Computed values

We ran DFT-LDA on rhombohedral As1 In4 P3 (space group R3̄m) and found that its formation energy per atom is -0.05 eV/atom.